Computed values

Crystal, Symmetry, System, Method, Remark, Conduction-band effective mass [m0], observed
Sb2Se3, Pnma, [010] axis strained uniaxially by +3%, PBE+D3(BJ), doubtful, 0.26, unstrained Sb2Se3 (Pnma): electron mass 2.2 m_e
TiZr2HfO8, Pm, "under uniaxial strain of +3.6% in the [100] direction, other dimensions fixed", PBEsol, -, 1.21, -
InScGaN3, Imm2, -, PBE, -, 0.13, -
Be4CdSSe4, Imm2, -, PBEsol+U, doubtful, 0.40, -
Y2Tl2S3O, Pm, +1% biaxial strain parallel to (001), r2SCAN+rVV10, -, 0.64, -
MoW3S7Te, -, "free-standing 2D crystal, in-plane εxx = εyy = -1.2%", PW91, -, 0.47, -
Sc7YN8, C2/m, -, r2SCAN, doubtful, 0.24, -
CaLiHGeO4, P2_1, -, PBEsol, -, 0.46, -
Mg2Zn3O5, Imm2, -1.5% uniaxial strain along [100], PBE, -, 0.24, -
B6PSb5, P3m1, -, PBE, -, 0.36, -
AlScLu2O6, P4/mmm, -, PBE, -, 0.48, -
Cu2Ag2OS, Cmm2, [100] axis strained uniaxially by -2%, PBE, -, 0.61, -
ordered Ga0.5Al0.5N, P3m1, [0001] axis strained uniaxially by +1.5%, PBEsol, -, 0.22, -
TaAlO4, Cmc2_1, -, LDA, doubtful, 2.03, -
GaB3SbAs3, R3m, -, r2SCAN+rVV10, doubtful: the gap is so narrow that the bands may be inverted, 0.75, -
SiO2, P6222, +2.4% biaxial strain in the (0001) plane, r2SCAN, -, 0.52, "SiO2 (amorphous): electron mass 0.5 m_e (film, tunnelling effective mass, thermally grown thin oxide, Fowler-Nordheim tunnelling)"
Pb2NaRbI6, P4/mmm, -, revPBE+D3(BJ), -, 0.14, -
AlScGa2O6, P1, +1.5% biaxial strain parallel to (100), LDA, -, 0.34, -
Zn4InAlO7, P63/mmc, -, PBE, -, 0.22, -
BiSbSe2Te, P2/m, -, PBE+D3(BJ), -, 0.12, -
NaAgNb2O6, R3, -, SCAN, doubtful: the result may have an error that comes from the set-up or the analysis, 1.27, -
calcio-olivine (Ca2SiO4), -, -1% biaxial strain parallel to (100), PBEsol, -, 0.55, -
TaK2SbO6, P4/mmm, -, PBEsol, -, 0.23, -
Ga2InSc2La2N7, Imm2, lattice parameters set to Y2Sc2InGa2N7 values, r2SCAN, -, 0.90, -
GaBi2ScO6, R-3, -, LDA, -, 0.45, -
ordered Hf0.75Zr0.25O2, Pmm2, [001] axis strained uniaxially by -0.5%, PBEsol, -, 0.77, -
YRbCs2F6, Fm-3m, -, PBEsol, -, 0.46, -
MoCaSr2O6, Fm-3m, at p = 4 GPa, PBEsol, -, 0.79, -
PbHfBa2O6, P4/mmm, -, PBE, doubtful: the gap is so narrow that the bands may be inverted, 0.16, -
KBr, Pm-3m, -, PBEsol, -, 0.32, "KBr (Fm-3m): electron mass 0.7 m_e (polaron, cyclotron resonance)"
AlBN2, R3m, -, rSCAN, -, 0.42, -
monoclinic HfO2, -, -, r2SCAN, -, 1.37, -